DFT results

tetragonal Ag2HgGeTe4 [No. 121] / DFT-HSE06 (remark: doubtful: the gap is so narrow that the bands may be inverted) / hole eff. mass (directional harmonic avg.) 0.086 m_e
monoclinic Au2CdSiSeS2Te [No. 8] / v2-sregTM / hole eff. mass (directional harmonic avg.) 0.413 m_e
rhombohedral CdGaSbSe [No. 160] / DFT-r2SCAN / hole eff. mass (directional harmonic avg.) 0.097 m_e
rhombohedral Sn2GeSi7 [No. 160] / vdW-DF2 (remark: doubtful: the gap is so narrow that the bands may be inverted) / hole eff. mass (directional harmonic avg.) 0.150 m_e
orthorhombic Rb4I3BrF4 [No. 38] / DFT-PBEsol / hole eff. mass (directional harmonic avg.) 1.249 m_e / G_VRH 6.07 GPa / VRH Young's modulus 16.50 GPa / maximum zone-centre vibrational frequency of the computational cell 276.1 cm⁻¹ / energy relative to the composition-weighted average of RbBrF and RbIF in their I4/mmm forms -4.084 meV per atom / ν_VRH 0.359
tetragonal NaScW2O8 [No. 82] / MS-B86bl (remark: doubtful) / hole eff. mass (directional harmonic avg.) 2.200 m_e
triclinic ZnCd3P8 [No. 1] / DFT-PBEsol (remark: doubtful) / hole eff. mass (directional harmonic avg.) 0.557 m_e
orthorhombic InAsO4 [No. 65] / mBJ / hole eff. mass (directional harmonic avg.) 1.924 m_e
trigonal Ca4B2O6BrCl [No. 156] / DFT-PBEsol / hole eff. mass (directional harmonic avg.) 1.315 m_e / G_VRH 30.03 GPa / VRH Young's modulus 78.02 GPa / elastic modulus C11 147.5 GPa / elastic modulus C12 54.00 GPa
tetragonal MgAl2Se4 [No. 82] / DFT-r2SCAN (remark: doubtful) / hole eff. mass (directional harmonic avg.) 1.239 m_e
orthorhombic CaSnSeTe [No. 25] / DFT (LDA) / hole eff. mass (directional harmonic avg.) 0.094 m_e
tetragonal SnGe2SiSe8 [No. 81] / LMBJ (remark: doubtful) / hole eff. mass (directional harmonic avg.) 0.600 m_e
tetragonal Rb2SF4Br2 [No. 139] / vdW-DF3-opt2 (remark: doubtful) / hole eff. mass (directional harmonic avg.) 0.435 m_e
KRb2InF4 [Pm] / DFT-r2SCAN / hole eff. mass (directional harmonic avg.) 1.477 m_e
trigonal Pt2AgS3 [No. 164] / DFT-r2SCAN / hole eff. mass (directional harmonic avg.) 0.628 m_e / maximum zone-centre vibrational frequency of the computational cell 357.7 cm⁻¹
BiSbSeTe2 [C2/m] / HSE06+D3(BJ) (remark: doubtful: the gap is so narrow that the bands may be inverted) / hole eff. mass (directional harmonic avg.) 0.055 m_e